compound & system & functional & remark & result \\
\hline
reaction CO* → C* + O* on Ni/Si-terminated NiSi(010) (axes b < a < c) & - & harmonic transition-state theory on r²SCAN+rVV10//rev-vdW-DF2 & the same calculation in rev-vdW-DF2 missed its lab check on barriers & log10 k_f(200 °C) in s⁻¹ 0.9; log10 k_f(300 °C) in s⁻¹ 2.8; log10 k_f(400 °C) in s⁻¹ 4.2; log10 k_b (s⁻¹ per site, unit coverages) at 300 °C -6.8; log10 of the probability of reaction per surface impingement from the gas at 300 °C -1.5 \\
amorphous InGaO_x (In/Ga = 2/1) & O atom (bonded to 3 Ga; 3.69 Å from the defect) at interstitial H (charge +1; as a hydroxyl; nearest metals Ga at 2.5 Å, Ga at 2.6 Å, In at 2.7 Å, In at 2.8 Å and In at 2.9 Å) & DFT-r2SCAN & not checked against measurements; a learned potential made the glass; without the cell's charged background, about 0.2 eV higher per unit of positive charge; with the core hole its sign may differ & initial-state ΔBE(O 1s) vs. the O mean in the defect-free film 0.69 eV; initial-state ΔBE(O 1s) vs. the same atom without the defect 0.04 eV \\